formula	space group	case	method	remark	result
TaNbSi₃C₅	P3m1, No. 156	Hf_Ta, 1 out of 4	HSE	-	near-Fermi-level density of states (DOS, window half-width ≈ 0.4 eV) 0.207 states/eV per atom
Pd3Te2	Cmcm	Cd substituting for Pd (9-fold site), 16.7% Cd	r²SCAN+SOC	-	near-Fermi-level density of states (DOS, window half-width ≈ 0.4 eV) 0.475 states/eV per atom
LaCuNiGe₂	Cmme, No. 67	Al_Ge (5-fold site), 1 out of 12	HSE12	-	near-Fermi-level density of states (DOS, window half-width ≈ 0.4 eV) 0.292 states/eV per atom
WVS₃Te	P3m1, No. 156	neutral S_Te (next to 3 W), 36-atom simulation cell	SCAN+rVV10	-	near-Fermi-level density of states (DOS, window half-width ≈ 0.4 eV) 0.212 states/eV per atom; spin polarization near the Fermi level -4.99 %; total spin magnetic moment of the cell 6.129 Bohr magnetons; highest spin moment of any atom 1.192 Bohr magnetons
SrLa₃Au₄	P4/mmm, No. 123	neutral Sr_La (site 2 of 3), 32-atom simulation cell	r²SCAN	-	near-Fermi-level density of states (DOS, window half-width ≈ 0.4 eV) 0.731 states/eV per atom
Ta₂WSe₄Te₂	P3m1, No. 156	P_Te (site 1 of 2), 1 out of 8	r²SCAN	doubtful: the cells may differ in a second way, such as a distortion that only some of them made, so their differences needn't come from the stated change	near-Fermi-level density of states (DOS, window half-width ≈ 0.4 eV) 0.486 states/eV per atom
NaLaFeWO6	P21	Lu substituting for La, 1 in 4	r²SCAN+rVV10	-	near-Fermi-level density of states (DOS, window half-width ≈ 0.4 eV) 0.123 states/eV per atom; spin polarization near the Fermi level -98.88 %; total spin magnetic moment of the cell 16 Bohr magnetons; highest spin moment of any atom 3.596 Bohr magnetons
YbBi₂O₄I	P4/mmm, No. 123	-	TM	-	near-Fermi-level density of states (DOS, window half-width ≈ 0.4 eV) 0.567 states/eV per atom
ScHf₃Te₈	C2/m, No. 12	-	r²SCAN+D3(BJ)	-	near-Fermi-level density of states (DOS, window half-width ≈ 0.4 eV) 0.250 states/eV per atom
Ba2Pd6GeAs	R-3m	neutral Ba vacancy, 30-atom cell	r²SCAN	doubtful	near-Fermi-level density of states (DOS, window half-width ≈ 0.4 eV) 0.327 states/eV per atom
HfZr2TiSi8	Amm2	-	HSEsol	-	near-Fermi-level density of states (DOS, window half-width ≈ 0.4 eV) 0.205 states/eV per atom
Hf₂TaS₄Se₂	P1̄, No. 2	-	r²SCAN+D3(BJ)	-	near-Fermi-level density of states (DOS, window half-width ≈ 0.4 eV) 0.290 states/eV per atom
CrB-type YSi	Cmcm	-	r²SCAN	-	near-Fermi-level density of states (DOS, window half-width ≈ 0.4 eV) 0.492 states/eV per atom
Mg₂TiIr₅B₂	P4/mbm, No. 127	Cu_Ir (4-fold site), 1 out of 20	BEEF-vdW	-	near-Fermi-level density of states (DOS, window half-width ≈ 0.4 eV) 0.240 states/eV per atom
Sc5P4O	I4	La substituting for Sc (13-fold site), 1 in 15	r²SCAN	-	near-Fermi-level density of states (DOS, window half-width ≈ 0.4 eV) 0.226 states/eV per atom
MoV3Se8	Pm	-	DFT-LDA	-	near-Fermi-level density of states (DOS, window half-width ≈ 0.4 eV) 0.615 states/eV per atom; spin polarization near the Fermi level -4.02 %; highest spin moment of any atom 0.696 Bohr magnetons